Within vdW-DF-cx, the neutral tantalum vacancy in L10 TaIr (periodic cell with 32 atoms) is found to have a DOS near EF (about ±0.4 eV) of 0.730 states/eV per atom.

Within HSE12s, calcium-site lanthanum in CaTaAs2 (calcium tantalum arsenide) (No. 166) (1 of 7 replaced) is found to have a DOS near EF (about ±0.4 eV) of 0.367 states/eV per atom.

Within r2SCAN, Ba2CuPoO6 (No. 225) is found to have a DOS near EF (about ±0.4 eV) of 0.257 states/eV per atom.

Within r2SCAN, the neutral zirconium vacancy in ZrNb5N6 (zirconium niobium nitride) (No. 187) (periodic cell with 48 atoms) is found to have a DOS near EF (about ±0.4 eV) of 0.236 states/eV per atom.

Sn substituting for Ta in D022 TaPd3 (I4/mmm) (20% Sn) was studied in HSE06, where its DOS near EF (about ±0.4 eV) equals 0.305 states/eV per atom.

Within LDA, oxygen-site selenium (site 3 of 3) in Ca6O5F (No. 12) (1 of 15 replaced) is found to have a DOS near EF (about ±0.4 eV) of 0.204 states/eV per atom.

Palladium-site silver (next to 4 Pd and 8 Pt) in Ir-Pt-Pd compound IrPt4Pd3 (No. 12) (1 of 12 replaced) was studied in HSE06, where its DOS near EF (about ±0.4 eV) equals 0.988 states/eV per atom.

Tungsten-site molybdenum (next to 7 Ta and 7 W) in Ta-W compound Ta7W5 (No. 65) (1 of 10 replaced) was studied in PBEsol, where its DOS near EF (about ±0.4 eV) equals 0.803 states/eV per atom.

Within optPBE-vdW, V2WMoS8 (P-6m2) is found to have a DOS near EF (about ±0.4 eV) of 0.273 states/eV per atom, a degree of spin polarisation around EF of -26.77 % and a largest on-site spin moment of 0.760 μB.

Iridium-site indium in Hf-Ir-Cu-Al compound Hf3Ir2CuAl3 (No. 157) (1 of 6 replaced) was studied in PBEsol, where its DOS near EF (about ±0.4 eV) equals 0.405 states/eV per atom.

Zinc-site indium in LaZnSi (lanthanum zinc silicide) (No. 194) (1 of 12 replaced) was studied in r2SCAN+SOC, where its DOS near EF (about ±0.4 eV) equals 0.529 states/eV per atom.

A neutral H interstitial in RhNi (I41/amd) (36-atom cell) was studied in r2SCAN, where its DOS near EF (about ±0.4 eV) equals 1.516 states/eV per atom.